Simulation summary

Compound; System; Method; Remark; Result
gas-phase oxidative addition of HCl to Ru(CH2CHCH2)2 to form RuH(CH2CHCH2)2Cl; -; r2SCAN-D4//ωB97X-D3(BJ); "the same calculation in ωB97M-V missed its lab check on transition metals' reaction enthalpies; a species has a lower, rearranged form"; reaction enthalpy at 298 K -149.9 kJ/mol
gas-phase addition Mo((CH3)3CN)2(N(CH3)2)2 + SiH4 → MoH(SiH3NC(CH3)3)((CH3)3CN)(N(CH3)2)2; -; PBE0-D3(BJ)//ωB97X-D3(BJ); not checked against measurements; reaction enthalpy at 298 K -5.9 kJ/mol
reaction of Ti(OH)3Br with H2O to form Ti(OH)4 and HBr in the gas phase; -; ωB97M-V//ωB97X-D3(BJ); this method missed its lab check on transition metals' reaction enthalpies; "reaction enthalpy at 298 K 29.6 kJ/mol; Gibbs energy of reaction at 100 °C and 1 bar 31.1 kJ/mol; Gibbs energy of reaction at 200 °C and 1 bar 31.2 kJ/mol; Gibbs energy of reaction at 300 °C and 1 bar 31.2 kJ/mol; Gibbs energy of reaction at 400 °C and 1 bar 30.9 kJ/mol"
gas-phase abstraction Rh(MeCp)(chd) + OH → Rh(cyclo[C(CH2)CHCHCHCH])(chd) + H2O; chd: 1,3-cyclohexadiene; r2SCAN-D4//ωB97X-D3(BJ); the same calculation in ωB97M-V missed its lab check on transition metals' reaction enthalpies; reaction enthalpy at 298 K -118.5 kJ/mol
the gas-phase ligand exchange TaH3Cl2 + AlH3 → TaH4Cl + AlH2Cl; -; PW6B95-D3(BJ)//ωB97X-D3(BJ); not checked against measurements; reaction enthalpy at 298 K 46.2 kJ/mol
abstraction reaction Ta(CH3)3Cl2 + SiCl3 → Ta(CH3)3Cl + SiCl4 in the gas phase; -; PW6B95-D3(BJ)//ωB97X-D3(BJ); "the same calculation in ωB97M-V missed its lab check on transition metals' reaction enthalpies; strong spin-orbit coupling is left out"; reaction enthalpy at 298 K -25.1 kJ/mol
reaction of Al(C2H5)I2 with HI to form AlI3 and C2H6 in the gas phase; -; PBE0-D3(BJ)//ωB97X-D3(BJ); -; reaction enthalpy at 298 K -138.7 kJ/mol
the gas-phase reaction MoCp2 + B(OH)(OSiH3)2 → MoH(OB(OSiH3)2)Cp2; "second reactant: a molecular model of boron's hydroxyl; surface modeled: silica"; r2SCAN-D4//ωB97X-D3(BJ); not checked against measurements; reaction enthalpy at 298 K -122.0 kJ/mol
reaction of BBr3 with PH3 to form BBr2PH2 and HBr in the gas phase; -; ωB97M-V//ωB97X-D3(BJ); -; "reaction enthalpy at 298 K 46.2 kJ/mol; Gibbs energy of reaction at 100 °C and 1 bar 43.0 kJ/mol; Gibbs energy of reaction at 200 °C and 1 bar 41.9 kJ/mol; Gibbs energy of reaction at 300 °C and 1 bar 40.7 kJ/mol; Gibbs energy of reaction at 400 °C and 1 bar 39.3 kJ/mol"
the gas-phase oxidative addition Rh(hfac)(CO) + CH3CH2I → Rh(C2H5)(hfac)I(CO); hfac: hexafluoroacetylacetonate; PW6B95-D3(BJ)//ωB97X-D3(BJ); the same calculation in ωB97M-V missed its lab check on transition metals' reaction enthalpies; reaction enthalpy at 298 K -157.8 kJ/mol
gas-phase oxidative addition of CH3CH2I to RuH2(PF3)3 to form RuH2(C2H5)I(PF3)3; -; r2SCAN-D4//ωB97X-D3(BJ); "the same calculation in ωB97M-V missed its lab check on transition metals' reaction enthalpies; a species has a lower, rearranged form"; reaction enthalpy at 298 K -60.8 kJ/mol
reaction of SiH3N(CH3)2 with HBr to form SiH2BrN(CH3)2 and H2 in the gas phase; -; PBE0-D3(BJ)//ωB97X-D3(BJ); -; reaction enthalpy at 298 K -99.0 kJ/mol
homogeneous gas reaction in which TaI5 and TiCl4 swap ligands to yield TaClI4 and TiCl3I; -; PBE0-D3(BJ)//ωB97X-D3(BJ); not checked against measurements; reaction enthalpy at 298 K -4.2 kJ/mol
insertion reaction SiH(CH3)3 + SiF2 → CH3SiH(CH3)SiF2CH3 in the gas phase; -; PW6B95-D3(BJ)//ωB97X-D3(BJ); -; reaction enthalpy at 298 K -134.3 kJ/mol
reaction of TiBr3Cl with HCl to form TiBr2Cl2 and HBr in the gas phase; -; PBE0-D3(BJ)//ωB97X-D3(BJ); the same calculation in ωB97M-V missed its lab check on transition metals' reaction enthalpies; reaction enthalpy at 298 K 1.4 kJ/mol
gas-phase ligand exchange TaCp(CO)4 + AlCl3 → TaCl(CO)4 + AlCpCl2; -; ωB97M-V//ωB97X-D3(BJ); not checked against measurements; "reaction enthalpy at 298 K 146.3 kJ/mol; Gibbs energy of reaction at 100 °C and 1 bar 140.2 kJ/mol; Gibbs energy of reaction at 200 °C and 1 bar 138.5 kJ/mol; Gibbs energy of reaction at 300 °C and 1 bar 136.7 kJ/mol; Gibbs energy of reaction at 400 °C and 1 bar 135.0 kJ/mol"
homogeneous gas reaction in which Pt(CH2CHCH2)2 and BH3 swap ligands to yield PtH(CH2CHCH2) and BH2CH2CHCH2; -; CCSD(T)//ωB97X-D3(BJ); not checked against measurements; reaction enthalpy at 298 K 98.5 kJ/mol
the gas-phase abstraction MoH2(EtCp)2 + CH3 → MoH2(cyclo[C(CHCH3)CHCHCHCH])(EtCp) + CH4; -; PBE0-D3(BJ)//ωB97X-D3(BJ); the same calculation in ωB97M-V missed its lab check on transition metals' reaction enthalpies; reaction enthalpy at 298 K -70.5 kJ/mol
reaction of MoCl4 with HBr to form MoBrCl3 and HCl in the gas phase; -; CCSD(T)//ωB97X-D3(BJ); the same calculation in ωB97M-V missed its lab check on transition metals' reaction enthalpies; reaction enthalpy at 298 K -10.5 kJ/mol
gas-phase ligand-exchange reaction Cu(acac)2 + BCl3 → Cu(acac)Cl + BCl2OC(CH3)(CHC(CH3)(O)); acac: acetylacetonate; PBE0-D3(BJ)//ωB97X-D3(BJ); not checked against measurements; reaction enthalpy at 298 K -80.3 kJ/mol
homogeneous gas reaction in which GaH(C2H5)2 and SiH4 swap ligands to yield GaH2(C2H5) and SiH3CH2CH3; -; CCSD(T)//ωB97X-D3(BJ); not checked against measurements; reaction enthalpy at 298 K -5.2 kJ/mol
abstraction reaction HfI4 + SiCl3 → HfI3 + SiCl3I in the gas phase; -; ωB97M-V//ωB97X-D3(BJ); "this method missed its lab check on transition metals' reaction enthalpies; strong spin-orbit coupling is left out"; "reaction enthalpy at 298 K 34.6 kJ/mol; Gibbs energy of reaction at 100 °C and 1 bar 29.5 kJ/mol; Gibbs energy of reaction at 200 °C and 1 bar 27.7 kJ/mol; Gibbs energy of reaction at 300 °C and 1 bar 25.8 kJ/mol; Gibbs energy of reaction at 400 °C and 1 bar 23.8 kJ/mol"
insertion reaction SiH2Cl2 + SiHCl → SiH2ClSiHCl2 in the gas phase; -; r2SCAN-D4//ωB97X-D3(BJ); -; reaction enthalpy at 298 K -200.9 kJ/mol
reaction of GeH4 with H2O2 to form GeH3OOH and H2 in the gas phase; -; PW6B95-D3(BJ)//ωB97X-D3(BJ); -; reaction enthalpy at 298 K -12.6 kJ/mol